Computed values

Compound	Space group	Functional	Remark	Volume [Å³ per atom]
MgMnPd4Au2N2	I4/mmm	PET-OMat-S (machine-learned potential)	not the ground state	14